r2SCAN on r2SCAN+rVV10 geometries gives a surface Ta atom (bonded to 5 N, and to 2 C of the adsorbate; 0.6 Å below the adsorbate-free surface's top heavy atom; one of 2 alike) beside intact adsorbed pyridine on clean, distorted cubic TaN(100) surface (areal coverage of 0.65 per square nanometer) (remark: the thin slab distorts; the surface is metastable, as it has a lower form) a ground-state QTAIM charge of Ta of 1.85 e, a Bader atomic charge q(Ta) in the core-hole final state, hole charge counted of 1.35 e and a difference between the highest and lowest initial-state Ta 4f7/2 shifts of like atoms of 0.09 eV.